Computed values

When AlAgRu3Ta3 [Pmm2, No. 25] (cell parameters taken from Mo3Ru3AgAl) is calculated with PET-MAD-S 1.6 (machine-learned potential), the bulk modulus K is 232 GPa. We ran MACE-MPA-0 (machine-learned potential) on Bi2PS2 [C2/m, No. 12] and found that its volume is 26.2 A^3/atom. When Ta2MoS4Se2 [P-6m2] is calculated with TASK, the density of states within about 0.2 eV of the Fermi energy is 0.548 states/eV per atom. We ran r2SCAN on BiSr2SbO4BrCl [Pm, No. 6] (at 4 GPa) and found that its volume is 20.4 A^3/atom. When Bi4InSe7 [P-3m1, No. 164] is calculated with vdW-DF3-opt1, the calculated bandgap energy is 0.00 eV. We ran PBEsol on Hg3S2Se [R3m, No. 160] and found that its softest optical mode frequency at q = 0 (negative if unstable) is 20.65 1/cm. We ran WC on MoSc2O6 [I-42m, No. 121] and found that its elastic Debye temperature θ_D is 519.2 K. We ran GAM on ZnTiLa2As2O2 [P-4m2, No. 115] and found that its density of states within about 0.2 eV of the Fermi energy is 0.616 states/eV per atom. When K2NiF4-type Ca2SiO4 [I4/mmm] is calculated with LDA, the enthalpy of formation is -3.48 eV/atom. In experiments on Ca2SiO4 (orthorhombic), the formation enthalpy is -2318 kJ/mol. We ran PBEsol on SrRbCsH4 [Cmcm, No. 63] (remark: without LO-TO splitting) and found that its ω_max(Γ) is 1285 1/cm. When AcLi2NaP2 [P-3m1, No. 164] (-0.8% uniaxial deformation along [0001]) is calculated with PBEsol, the volume is 19.7 A^3/atom. We ran GFN1-xTB (tight binding) on GeSiC [P-3m1, No. 164] (ε_biax = -2.4% in the (0001) plane) and found that its volume is 15.5 A^3/atom.